MACE-MPA-0 (machine-learned potential) run on SrHfMn2Ga10 (Pmmm, orthorhombic), under biaxial strain of -1.2% in the (001) plane finished: strain energy = 2.612 meV atom⁻¹, half-trace of the in-plane stress tensor (compression negative) = -1.975 GPa
DFT-PBE run on LuScSi2O7 (C2, monoclinic), under biaxial strain of +3.6% in the (100) plane (remark: doubtful) finished: directionally averaged hole effective mass (harmonic mean) = 3.494 m0
DFT-PBE run on ordered NaMg0.5Cd0.5 (P63/mmc, hexagonal), uniaxial strain ∥ [1-100]: +3% finished: lowest optical-branch frequency at the BZ center (negative for an imaginary mode) = -37.81 cm^-1
PET-MAD-S 1.6 (machine-learned potential) run on tetragonal HfO2, under an applied pressure of 2 GPa finished: lowest optical-branch frequency at the BZ center (negative for an imaginary mode) = 63.53 cm^-1
PET-OMat-S (machine-learned potential) run on HfTiO4 (C2/m) finished: cell volume per atom = 13 Å3/atom
DFT-PBE run on ordered Sn0.5Si1.5GeC (Pmm2, orthorhombic), uniaxial strain ∥ [010]: -0.75% finished: cell volume per atom = 17 Å3/atom
DFT-HSE06 run on rock-salt SnTe finished: calculated Eg^dir = 0.269 eV; vs experiment: band gap = 0.18 eV (NaCl type, at L)
rSCAN run on WPCl, sheet (remark: doubtful) finished: E_vac − E_VBM = 6.6 eV
DFT-PBE run on ordered Sn0.5Ge0.5N (Ima2, orthorhombic), under biaxial strain of -3% in the (010) plane finished: directionally averaged hole effective mass (harmonic mean) = 0.574 m0, strain energy = 19.89 meV atom⁻¹, half-trace of the in-plane stress tensor (compression negative) = -7.529 GPa
DFT-PBEsol run on PbCaCu2Se4 (P4/mmm, tetragonal) finished: density of electronic states g(E) within roughly 0.2 eV on either side of the Fermi level = 0.325 states/eV per atom
LAK run on rutile-type SiO2 (remark: doubtful: it includes the strain energy of another functional's geometry) finished: energy difference ΔE with respect to the P213 phase = 205.3 meV atom⁻¹
PW91 run on CdZnSe2 (P3m1), at 6 GPa finished: lowest optical-branch frequency at the BZ center (negative for an imaginary mode) = 18.84 cm^-1
DFT-PBEsol run on Ba2PbGeF12 (C2/m, monoclinic), [010] axis strained by -4.5%, remaining dimensions unchanged finished: average nearest-neighbor distance ⟨dNN⟩ = 2.029 angstrom, smallest first-neighbour distance of germanium = 1.805 angstrom, distance from Ge to its farthest first-shell neighbor = 1.820 angstrom
DFT-PBE run on SrAg2Zn2 (I4/mmm, tetragonal) finished: density of electronic states g(E) within roughly 0.2 eV on either side of the Fermi level = 0.454 states/eV per atom
MACE-MPA-0 (machine-learned potential) run on baddeleyite-type TiO2 finished: formation energy = -3.1 eV atom⁻¹; vs experiment: TiO2 (rutile, P42/mnm): formation enthalpy = -944.75 kJ/mol (298.15 K, oxygen combustion calorimetry)
DFT-PBEsol run on Mn2FeNi5 (Pmmm, orthorhombic) finished: ρ = 8.835 g/cc, average nearest-neighbor distance ⟨dNN⟩ = 2.474 angstrom, a = 3.499 angstrom, b lattice parameter = 3.510 angstrom, unit-cell edge length c = 7.028 angstrom, avg. NN distance at the Fe site (12 neighbors) = 2.485 angstrom